DFT results

r²SCAN gives NiSbAs (P2_13) a lowest plasma frequency ωp along any direction of 2.32 eV, a max. eigenvalue of the ωp tensor of 2.32 eV, a Drude plasma frequency for E ∥ a of 2.32 eV, a plasma frequency along the b axis of 2.32 eV, a plasma frequency for light polarized along c of 2.32 eV and an rms Fermi velocity of 3.65 10⁵ m/s.

r²SCAN gives Zr5Ge3 (P6_3/mcm) a lowest plasma frequency ωp along any direction of 2.43 eV, a max. eigenvalue of the ωp tensor of 3.37 eV, a Drude plasma frequency for E ∥ a of 2.43 eV, a plasma frequency along the b axis of 2.43 eV, a plasma frequency for light polarized along c of 3.37 eV and an rms Fermi velocity of 3.76 10⁵ m/s.

r²SCAN+rVV10 gives Cs2AuH2 (I4/mmm) a lowest plasma frequency ωp along any direction of 1.33 eV, a max. eigenvalue of the ωp tensor of 2.05 eV, a Drude plasma frequency for E ∥ a of 2.05 eV, a plasma frequency along the b axis of 2.05 eV, a plasma frequency for light polarized along c of 1.33 eV and an rms Fermi velocity of 3.64 10⁵ m/s.

r²SCAN predicts that Nb4N5 (I4/m) has a lowest plasma frequency ωp along any direction of 2.88 eV, a max. eigenvalue of the ωp tensor of 7.74 eV, a Drude plasma frequency for E ∥ a of 2.88 eV, a plasma frequency along the b axis of 2.88 eV, a plasma frequency for light polarized along c of 7.74 eV and an rms Fermi velocity of 7.50 10⁵ m/s.

r²SCAN predicts that V5B6 (Cmmm) has a lowest plasma frequency ωp along any direction of 4.00 eV, a max. eigenvalue of the ωp tensor of 4.24 eV, a Drude plasma frequency for E ∥ a of 4.00 eV, a plasma frequency along the b axis of 4.10 eV, a plasma frequency for light polarized along c of 4.24 eV and an rms Fermi velocity of 3.95 10⁵ m/s.

r²SCAN gives nickel ditelluride (Pnnm) a lowest plasma frequency ωp along any direction of 4.00 eV, a max. eigenvalue of the ωp tensor of 4.71 eV, a Drude plasma frequency for E ∥ a of 4.00 eV, a plasma frequency along the b axis of 4.71 eV, a plasma frequency for light polarized along c of 4.34 eV and an rms Fermi velocity of 5.44 10⁵ m/s.

r²SCAN gives Sn4SbTe2 (R-3m) a lowest plasma frequency ωp along any direction of 1.03 eV, a max. eigenvalue of the ωp tensor of 1.71 eV, a Drude plasma frequency for E ∥ a of 1.71 eV, a plasma frequency along the b axis of 1.71 eV, a plasma frequency for light polarized along c of 1.03 eV and an rms Fermi velocity of 3.32 10⁵ m/s.

r²SCAN predicts that Zr4Si5Se (Cmcm) has a lowest plasma frequency ωp along any direction of 1.27 eV, a max. eigenvalue of the ωp tensor of 3.28 eV, an rms Fermi velocity of 4.30 10⁵ m/s, a ρλ of 30.3 10⁻¹⁶ Ω m², a ρ0λ along the optimal transport axis of 22.0 10⁻¹⁶ Ω m² and a ρ0λ along the worst transport axis of 113.4 10⁻¹⁶ Ω m².

r²SCAN predicts that Na4B3C21 (Amm2) has a lowest plasma frequency ωp along any direction of 0.04 eV, a max. eigenvalue of the ωp tensor of 3.59 eV, a Drude plasma frequency for E ∥ a of 0.04 eV, a plasma frequency along the b axis of 3.59 eV, a plasma frequency for light polarized along c of 3.53 eV and an rms Fermi velocity of 6.26 10⁵ m/s.

PBEsol gives Ni7Si (Fm-3m) a lowest plasma frequency ωp along any direction of 3.69 eV, a max. eigenvalue of the ωp tensor of 3.69 eV, a Drude plasma frequency for E ∥ a of 3.69 eV, a plasma frequency along the b axis of 3.69 eV, a plasma frequency for light polarized along c of 3.69 eV and an rms Fermi velocity of 1.97 10⁵ m/s.